Within HSE06 hybrid DFT, Cu2S2SiTe2Zn in No. 5 ((001) biaxial strain, ε_∥ = +1.5%, ε_⊥ = 0) is found to have a calculated minimum direct energy gap of 1.697 eV, a strain-induced change in total energy of 4.367 meV per atom and a mean in-plane normal stress in the tension-positive convention of 2.024 GPa.

Within HSE06 hybrid DFT, FeMn2Ta3 in No. 123 (remark: doubtful: the cell isn't fully relaxed) is found to have a calculated band-gap energy of 0.00 eV.